{"compound": "CsTlO2", "space_group": "R-3m", "system": "(11-20) surface, 5.3 Å film", "method": "WC", "calculated smallest direct gap [eV]": 1.519}
{"compound": "HgS₃TeZn₃(11-20) slab", "space_group": "P3m1", "system": "film thickness 10.0 Å", "method": "HSE06", "electron affinity [eV]": 3.87}
{"compound": "Cs₂F₆H₃Tl", "space_group": "C2/m", "method": "r2SCAN", "formation energy [eV/atom]": -2.21}
{"compound": "Ge₃NiPt₄Sr₂", "space_group": "P-4m2", "system": "Ga replacing Pt (Ga_Pt) (site 2 of 3), 25% Ga-doped", "method": "r2SCAN", "density of states within about 0.4 eV of the Fermi level [states/eV per atom]": 0.643}
{"compound": "CaFeO2Cl", "space_group": "C2/m", "method": "B3LYP", "remark": "not the ground state", "calculated widest gap near the Fermi level [eV]": 2.726, "calculated gap between filled and empty levels [eV]": 2.726, "largest spin moment on one atom [μB]": 4.109}
{"compound": "Cd₃MgSe₂Te₂", "space_group": "Cmm2", "method": "r2SCAN", "hole mass (harmonic mean over directions) [m_e]": 0.302, "shear modulus (Hill average) [GPa]": 14.75, "Young's modulus (Hill average) [GPa]": 39.88, "energy of mixing from MgCd3Te4 and MgCd3Se4 in the P-43m structure [meV/atom]": 15.49, "Poisson's ratio (Hill average)": 0.352, "longitudinal speed of sound in a polycrystal [km/s]": 3.553}
{"compound": "CsNaTiO3", "space_group": "Cmcm", "system": "P substituting for O (6-fold site), 1 in 18", "method": "HSE06", "substitution energy [eV]": 5.62}
{"compound": "Cl₅Cs₂IrO(001) slab", "space_group": "Cmcm", "system": "film thickness 8.6 Å", "method": "HSE06", "surface energy [J/m2]": 0.07}
{"compound": "AuGa₂La", "space_group": "R-3m", "system": "Ge replacing Ga (Ge_Ga), substitution level 1/16", "method": "r2SCAN", "substitution energy [eV]": 0.03}
{"compound": "CdHg4Se3Te2", "space_group": "C2", "system": "Bi substituting for Se (site 1 of 3), 1 in 9", "method": "LDA", "remark": "doubtful: it includes the strain energy of another functional's geometry", "substitution energy [eV]": 1.28}
{"compound": "Ge₂S₃SiSnTe₅", "space_group": "P1", "method": "r2SCAN", "calculated band gap [eV]": 1.13}
{"compound": "B2 MnPd", "space_group": "Pm-3m", "method": "PBEsol", "density of states within about 0.4 eV of the Fermi level [states/eV per atom]": 0.644, "largest spin moment on one atom [μB]": 3.845, "experiment": "MnPd (P4/mmm): ordered moment = 4.4 μB (for Mn, neutron diffraction)"}
{"compound": "distorted perovskite CaHfS₃", "method": "PET-MAD-S 1.6+D3(BJ) (machine-learned potential)", "formation energy [eV/atom]": -2.15}
{"compound": "TiAlN", "space_group": "I-4m2", "method": "r2SCAN", "volume [Å³/atom]": 11.8}
{"compound": "FeMnNi₂", "space_group": "R3m", "method": "MEAM (force field)", "shear modulus (Hill average) [GPa]": 61.35, "Young's modulus (Hill average) [GPa]": 164.1, "elastic constant C11 [GPa]": 278.8, "elastic constant C12 [GPa]": 126.8, "elastic constant C13 [GPa]": 106.7, "elastic constant C33 [GPa]": 273.8}
{"compound": "FH₂ORb(010) slab", "space_group": "Pnma", "system": "film thickness 6.2 Å", "method": "HISS", "ionization energy [eV]": 8.56}